Simulation summary

compound; space group; system; method; remark; result; experiment
BiMn3(IO3)(SeO3)7; P1, #1; -; HSE06; -; "ρ 4.17 g/cc; energy above the lowest-energy combination of other phases 49 meV atom⁻¹"; -
BiSb3Te6; R3m; (11-20) surface; r2SCAN+rVV10; -; surface energy 0.53 J m⁻²; -
Zn8In2O11; Immm; -; r2SCAN; -; "donor level depth E_C − E_D (hydrogenic model) 11.2 meV; effective donor Bohr radius a_D 37.2 Å; effective static dielectric constant seen by a point charge 17.7"; -
BaYScSn2Se(001) slab; Pmmn, #59; -; r2SCAN+rVV10; -; surface energy 0.41 J m⁻²; -
TlBa2Nb3O10; Amm2, #38; -; r2SCAN; -; cell volume per atom 15.4 Å3/atom; -
V4Mo3Tc(001) slab; Pmmm, #47; -; r2SCAN; -; surface energy 2.86 J m⁻²; -
Cu3SCl; P3m1; no spin; r2SCAN+rVV10; -; computed min. direct gap 1.68 eV; -
HfZr3O8; I-42m, #121; -; r2SCAN; -; "ρ 7.14 g/cc; energy above the lowest-energy combination of other phases 32 meV atom⁻¹; cohesive energy of the solid 7.57 eV per atom"; -
Cs2Ir2Cu4P5; I4/mmm, #139; -; PBEsol; -; compression modulus 61 GPa; -
Ba9Hg2Te9; P4/mmm, #123; -; r2SCAN+rVV10; -; enthalpy of formation -1.86 eV per atom; -
BaAu2O2; I41/amd; -; HSE06; -; computed band-gap energy 2.63 eV; -
ScZr2TaSnC3; P63mc; -; r2SCAN; -; magnetic moment 0.00 μB/atom; -
Sr4Cd2As2Se3(01-12) slab; P-3m1, #164; -; r2SCAN+rVV10; -; surface energy 0.70 J m⁻²; -
Pt3AgSn6(10-14) slab; P-3m1, #164; -; r2SCAN; -; surface energy 0.45 J m⁻²; -
π-GeS; P213, #198; -; r2SCAN+rVV10; -; "ρ 4.09 g/cc; cohesive energy of the solid 3.81 eV per atom"; "GeS (Pnma): cohesive energy = 715 kJ/mol (heats of formation); GeS (amorphous): density = 3.31 g/cm³ (red-brown form, specific gravity)"
LiSr6La2V3O16; C2/m; -; r2SCAN+U; -; "ρ 5.46 g/cc; energy above the lowest-energy combination of other phases 15 meV atom⁻¹"; -
NiAs2O4; P42/mbc, #135; -; r2SCAN; -; compression modulus 74 GPa; -
RhSbTe; Pnma, #62; -; r2SCAN; -; enthalpy of formation -0.45 eV per atom; -
Sr29Pb2La2Cr31O128; I-4; -; PBEsol; -; magnetic moment 0.00 μB/atom; -
Ca6NiCu5As6(11-22) slab; P-62m, #189; -; r2SCAN; on the NiCu2As3 side of (11−22), C next to Ca and Ni, H to Ni; "activation barrier E_a for dissociative adsorption of CH4(g) calculated with the r2SCAN functional 0.14 eV; dissociation barrier of adsorbed CH4 (r2SCAN) 0.32 eV; DFT-r2SCAN transition-state energy for bond cleavage in CH4 0.14 eV"; -
Mn2FeAl; Imm2, #44; -; r2SCAN; -; cell volume per atom 12.9 Å3/atom; -
CuGa3Se5; P1, #1; -; r2SCAN+rVV10; -; enthalpy of formation -0.64 eV per atom; -
SrO; Pm-3m; (100) surface; r2SCAN; perhaps lowered by a distortion; surface energy 0.62 J m⁻²; -
ScSn2(11-21) slab; P6222, #180; -; r2SCAN; -; vacuum work function 3.79 eV; -